Simulation summary

With DFT-PBE, we obtain for 2H-CuScO2 (P63/mmc) (remark: without LO-TO splitting) a highest zone-center phonon frequency of 711 cm-1. With GLLB-SC, we obtain for Cu2Sc2S3Se (C2) (at 0.5 GPa) a calculated band gap of 2.6 eV. With DFT-PBEsol, we obtain for WTaCN (Pmm2) (-2% biaxial strain in the (001) plane) a longest distance from Ta to its first shell of neighbours of 2.208 Å and a strain normal to the (001) plane of 1.218 %. With HSE06@PBE, we obtain for Ta3SbO10 (Pmm2) a calculated smallest direct gap of 3.472 eV. With PET-OMat-S (machine-learned potential), we obtain for Mo3W2Nb2 (R3m) (at 20 GPa) a volume of 16 Å³/atom. Calculations on ferrite (Fe) with DFT (LDA) yield a density of states within about 0.2 eV of the Fermi level of 0.905 states/eV per atom, a mean Fermi velocity of 4.214 10⁵ m/s, a spin polarisation near the Fermi level of 45.53 % and a largest spin moment on one atom of 2.191 μB. Measurements on it find an ordered moment of 2.18 μB (for Fe, spin moment, 3d plus 4s, neutron diffraction). With r²SCAN+D3(BJ), we obtain for Mo4S3Se4Te (P3m1) a mean electron effective mass of 0.56 m_e. With MACE-MPA-0+D3(BJ) (machine-learned potential), we obtain for ZnCdMgSe3 (P3m1) (remark: without LO-TO splitting) a highest zone-center phonon frequency of 309 cm-1. Calculations on NiCoRuSi6 (P3m1) (+0.5% biaxial strain in the (10-10) plane) with DFT-PBEsol yield a volume of 13 Å³/atom. With PW91, we obtain for Ni3PtFe4 (I4/mmm) a net magnetic moment of 1.6 μB/atom. Calculations on gamma-CuCl with GFN1-xTB (tight binding) yield a shear modulus (Hill average) of 12.61 GPa, a Young's modulus (Hill average) of 35.33 GPa, an elastic constant C11 of 69.53 GPa, an elastic constant C12 of 54.81 GPa and an elastic constant C44 of 18.08 GPa. In the lab, it shows a shear modulus of 8.9 GPa, a Young's modulus of 24.8 GPa, a C11 of 45.4 GPa (sphalerite), a C12 of 36.3 GPa (cubic, single crystal, 298 K) and a C44 of 15.7 GPa (cubic ZnS structure). Calculations on NaInO (P4/mmm) (+1.5% biaxial strain in the (110) plane) with DFT-PBEsol yield a strain normal to the (110) plane of -0.879 %. With SCAN, we obtain for Ga2NaLi2 (I4/mmm) (remark: doubtful: it includes the strain energy of another functional's geometry) a formation energy of -0.1 eV/atom. With PET-OMAD-S (machine-learned potential), we obtain for Ge3C2Si (P6_3/mmc) a shear modulus (Hill average) of 57.98 GPa, a Young's modulus (Hill average) of 145.5 GPa, an elastic constant C11 of 211.6 GPa, an elastic constant C12 of 60.42 GPa, an elastic constant C13 of 43.07 GPa and an elastic constant C33 of 180.5 GPa. Calculations on MoTaS4 (P-6m2) (+1.5% biaxial strain in the (0001) plane, other dimensions held) with DFT (LDA) yield a density of states within about 0.2 eV of the Fermi level of 0.396 states/eV per atom, an energy relative to the unstrained cell of 7.035 meV/atom and a mean in-plane stress, positive in tension of 4.174 GPa. With GFN1-xTB (tight binding), we obtain for Mo2WTaSe8 (Pmm2) (+1.12% shear strain between [100] and [001]) a density of states within about 0.4 eV of the Fermi level of 0.304 states/eV per atom, an energy relative to the unstrained cell of 0.444 meV/atom and a shear stress of 0.669 GPa.